DFT results

crystal, space group, system, expt., method, remark, result
alpha-Al2O3, R-3c, "Hg on Al's site, in its lowest form at each charge", -, DFT-HSE06, not checked against measurements, (+/0) CTL above the VBM 1.60 eV; pressure derivative of the (+1/0) level position above the valence-band maximum 6 meV/GPa; ∂(E_CBM − ε(+1/0))/∂P 46 meV/GPa
GaP, -, interstitial Ti, -, r²SCAN with HSE06 band edges, a lower state may be missing; less sure for a partly filled d or f shell; a charge may not be stable, (0/−) CTL above the VBM 2.23 eV; (0/−) CTL below the CBM 0.03 eV
beta-Si3N4, -, "Ir on the Si site, spin magnetic moments of 1 and 0 μB in charge states -4 and -5, respectively", -, DFT-r2SCAN, an unsure charge correction; this method missed its lab check, (4−/5−) CTL above the VBM 4.80 eV; (4−/5−) CTL below the CBM 0.19 eV
monoclinic HfO2, -, "N on the O site, 3-fold Hf-coordinated O site, mean distance 2.08 Å, total magnetic moment 1 μB for q = 0 and 0 μB for q = -1, metastable configuration for q = -1", -, DD-r²SCAN, one charge is never the lowest (negative U), (0/−) CTL above the VBM 2.70 eV; (0/−) CTL below the CBM 3.88 eV
ZnInGaO4, R3m, Ir on the Zn site, -, G0W0 from r²SCAN + r²SCAN relaxation energies, "spin-orbit coupling matters here, and is left out; less sure for a partly filled d or f shell; an unsure finite-size correction; the host's gap may be too narrow; not converged with the cell's size; not checked against measurements", (3+/2+) CTL above the VBM 1.53 eV
C, Fd-3m, "substitutional N complexed with substitutional O, lowest-energy configuration for each charge state", -, DFT-r2SCAN, -, (+/0) CTL above the VBM 1.79 eV; pressure derivative of the (+1/0) level position above the valence-band maximum 11 meV/GPa; ∂(E_CBM − ε(+1/0))/∂P -6 meV/GPa
free-standing single layer of 1T-SnSe2 with one adsorbed hydrogen atom, -, -, -, DFT-HSE06, "a shallow level, mostly set by the cell's size; depends on the cell's size; such values missed their lab check", (+/0) CTL above the VBM 1.17 eV; (+/0) CTL below the CBM 0.35 eV; CTL (+1/0) w.r.t. vacuum -5.41 eV
alpha-quartz SiO2, -, "Fe on the Si site, spin magnetic moments of 5 and 4 μB in charge states -1 and -2, respectively", -, DFT-HSE06, -, (−/2−) CTL above the VBM 7.04 eV; (−/2−) CTL below the CBM 0.79 eV
substitutional Cl on the Se site in freestanding InSe monolayer, -, -, -, dielectric-dependent range-separated hybrid r²SCAN, depends on the cell's size; such values missed their lab check, (0/−) CTL above the VBM 2.33 eV; (0/−) CTL below the CBM 0.84 eV; CTL (0/-1) w.r.t. vacuum -4.61 eV
zinc-blende GeSi, F-43m, interstitial Ta, -, DFT-HSE06, "a lower state may be missing; spin-orbit coupling matters here, and is left out; less sure for a partly filled d or f shell; a charge may not be stable; this method missed its lab check", (2+/+) CTL above the VBM 0.16 eV; (2+/+) CTL below the CBM 0.93 eV
"In interstitial defect in hydrogenated amorphous silicon nitride with excess Si (SiN:H, 13 at.% H)", -, "ground-state site in each structural model, averaged over models", -, DFT-r2SCAN, "not checked against measurements; the glass is a bond-switching model; a charge between them is left out, as it didn't stay on the guest; inside a band", (3+/+) CTL above the VBM -0.38 eV
cuprite Cu2O, -, Mg on the Cu site, -, r²SCAN with HSE06 band edges + a hydrogenic model with r²SCAN's band mass, "spin-orbit coupling matters here, and is left out; this method missed its lab check", (+/0) CTL above the VBM 1.88 eV; (+/0) CTL below the CBM 0.15 eV
a-In-Ga-Zn-O (In:Ga:Zn = 1:2:1) containing an O_i defect, -, "local structure when q = 0: peroxide unit, one O bound to Ga/Zn at 1.87/2.22 Å, the other to Zn/In at 1.96/2.15 Å", -, DFT-r2SCAN, "a learned potential made the glass; not checked against measurements, and a related check on crystals missed; one site in one model", (0/2−) CTL above the VBM 0.85 eV
gallium on the boron site in freestanding monolayer h-BN, -, -, -, DFT-HSE06, such values missed their lab check, (0/−) CTL above the VBM 4.42 eV; CTL (0/-1) w.r.t. vacuum -2.15 eV
rutile MgF2, P42/mnm, Si on the F site, -, G0W0 from r²SCAN + r²SCAN relaxation energies, the host's gap may be too narrow; not converged with the cell's size; not checked against measurements, (+/0) CTL above the VBM 9.14 eV
GaN, -, "interstitial Ru, spin-polarized, total moment 1 μB at charge state +1 and 0 μB at charge state 0, not the lowest-energy structure but a metastable one at charge state 0", -, DD-r²SCAN, one charge is never the lowest (negative U), (+/0) CTL above the VBM 3.52 eV; (+/0) CTL below the CBM 0.17 eV
AlN, -, Mg on the Al site, "AlN (P63mc): defect level above the valence band 630 meV (for Mg, acceptor activation energy); AlN (wurtzite, P63mc): defect level above the valence band 0.51 eV (for Mg, acceptor)", DFT-HSE06, the host's gap may be too narrow; not checked against measurements, (0/−) CTL above the VBM 0.67 eV; (0/−) CTL below the CBM 4.92 eV
same-side Se divacancy in free-standing single-layer 1T-PtSe2, -, -, -, rev-vdW-DF2, such values missed their lab check, (−/2−) CTL above the VBM 2.09 eV; (−/2−) CTL below the CBM -0.79 eV; CTL (-1/-2) w.r.t. vacuum -3.77 eV
cristobalite-like GeSe2, I-42d, Br on the Se site, -, G0W0 from r²SCAN + r²SCAN+rVV10 relaxation energies, not converged with the cell's size; not checked against measurements, (+/−) CTL above the VBM 1.56 eV
AlAs, -, "aluminum–arsenic divacancy, lowest-energy configuration for each charge state", -, DFT-r2SCAN, not checked against measurements, (+/0) CTL above the VBM 0.40 eV; pressure derivative of the (+1/0) level position above the valence-band maximum -16 meV/GPa; ∂(E_CBM − ε(+1/0))/∂P -3 meV/GPa
one extra Ru atom in a BPSG network with three B and two P to every 14 Si, -, "ground-state site in each structural model, averaged over models", -, PBEsol on r²SCAN geometries, not checked against measurements; the glass is a bond-switching model; inside a band, (3+/2+) CTL above the VBM -0.26 eV
hexagonal La2O3, P-3m1, "F on O's site next to Si on La's site, in its lowest form at each charge", -, DFT-r2SCAN, its two charges lie on unlike sites or axes; not checked against measurements, (2+/0) CTL above the VBM 3.87 eV; pressure derivative of the (+2/0) level position above the valence-band maximum 12 meV/GPa; ∂(E_CBM − ε(+2/0))/∂P -10 meV/GPa
diamond cubic Si, Fd-3m, "Sc on Si's site, net spin 0 μB at charge +1 and 1 μB at charge 0, in a metastable form at charge +1", -, DFT-HSE06, one charge would lose its carrier to a band, (+/0) CTL above the VBM -0.04 eV; (+/0) CTL below the CBM 1.18 eV
rhombohedral YOF, R-3m, In on Y's site, -, DFT-HSE06, the host's gap may be too narrow, (0/2−) CTL above the VBM 4.96 eV; (0/2−) CTL below the CBM 1.67 eV